1. gaseous Ga(acac)2, name: bis(acetylacetonato)gallium: binary-encounter-Bethe (BEB) theory on G0W0 levels//ωB97X-D3(BJ) (remark: this method missed its lab check) peak electron-impact total ionization cross section (TICS) 34.9 Å²
2. reaction Ir(acac)(CO)2(g) + 27/4 O2(g) → Ir(s) + 7 CO2(g) + 7/2 H2O(g), acac: acetylacetonate: ωB97M(2) with measured sublimation enthalpies (remark: the same calculation in ωB97M-V missed its lab check) 298 K reaction enthalpy -29.27 eV
3. Cl-decorated O vacancy near the interface of amorphous ZrO2 on amorphous Al2O3, 0.1 Å from interface 1 on the amorphous Al2O3 side: HISS (remark: one site in one model; shallow levels aren't counted) equilibrium charge state for E_F = E_VBM of a-ZrO2 1 e, q at E_F = E_CBM of amorphous ZrO2 -1 e
4. organosilicate glass (SiCOH) with one methyl group to each Si (modelled as Si22C22O33H66), reaction Si-O + H2S → Si-SH + H-O of one molecule with one Si-O bond, at one 1.65 Å bond picked for a low product, with the attacked Si bonded to 3 O and 1 C, and the leaving O to 2 Si at an angle of 128° to the bond, before the molecule comes: r2SCAN+rVV10 (remark: the glass is a bond-switching model) Bader effective charge of the Si being attacked 3.14 e, leaving O Bader charge -1.64 e
5. a bilayer of PtSSe (Se-Pt-S from the bottom) on HfS2 midway between AbC AcB and AbC BaC stacking, sites lettered from the bottom, anions in capitals, strained to a common lattice: rev-vdW-DF2 (remark: not checked against measurements) potential step ΔV (upper minus lower vacuum) -720.3 mV
6. hydroxylated rutile SnO2 (110) surface with terminal and bridging OH densities of 4.7 and 4.7 nm⁻² respectively, reaction O-H* + SiH3(NiPr2) → O-SiH3* + HNiPr2 (first ligand exchange), periodic surface cell, 1.29 nm²: r2SCAN+rVV10 (remark: other bonds change too; sensitive to the slab's thickness) difference in zero-point energy between the transition state and the adsorbed state -0.07 eV, zero-point energy correction to the transition-state energy relative to the separated reactants -0.06 eV, zero-point vibrational energy (ZPVE) correction to the reaction energy between separated reactants and separated products 0.03 eV
7. polar orthorhombic (Pca21) ZrO2 with Ti on 12.5% of the cation sites, 0% biaxial strain relative to the polar phase's (111) plane, lowest-energy orientation for this phase, one Zr28Ti4O64 SQS cell: r2SCAN meta-GGA (remark: not checked against measurements) energy relative to the polar orthorhombic Pca2_1 film 0.0 meV per formula unit
8. alpha-Al2O3 (space group R-3c, no. 167), Si_Al-La_Al, charge -1, C1 symmetry, atom: the defect's Si, with 3 O as neighbours: HSE06 at r2SCAN's lattice highest local vibrational mode (LVM) frequency with only this atom allowed to move 603 1/cm
9. NbAl3 (space group I4/mmm), Bi migration by the vacancy mechanism, on Al's site, paired with a vacancy of Al: optB86b-vdW on r2SCAN geometries (remark: the same calculation in r2SCAN missed its lab check) Q at fixed vacancy concentration 0.19 eV
10. zinc-blende GaAs (space group F-43m), Bi on Ga's site, in its lowest form at each charge: HSE06 hybrid DFT Ω_rel for q = +1 with E_F at the valence-band maximum 21.7 Å3, relaxation volume (charge state +1, electron reservoir at the CBM) 40.4 Å3, slope of defect formation energy vs. (001) biaxial tensile strain, charge state +1, Fermi level at VBM -112 meV/%, linear coefficient of E_f(ε) for uniaxial stress in the [110] direction, ε > 0 in tension, charge state +1, ε_F at the VBM -55 meV/%
11. gaseous Hf(OMe)4(OMe2), name: (dimethyl ether)tetramethoxohafnium: ωB97M-V//ωB97X-D3(BJ) O 2p character of the orbital vacated on vertical ionization 79 %, H 1s character of the orbital vacated on vertical ionization 14 %, C 2p character of the orbital vacated on vertical ionization 5 %, rms radius of the hole orbital for vertical ionization 2.3 Å
12. ZrHfO4 (space group Pc, no. 7), W_Hf-Al_Zr, polar orthorhombic phase, Hf and Zr in alternate (001) planes, charge -2, spin 3/2, about C1 symmetry, nucleus: Zr with 7 O at 2.05 to 2.24 Å, 3.42 Å from the atom with the most spin: HSE06 hybrid DFT (remark: hardly checked against measurements for such a metal; the isotropic part lacks core polarization) ⁹¹Zr dipolar hyperfine term T (A∥ = a_iso + 2T) 0.29 MHz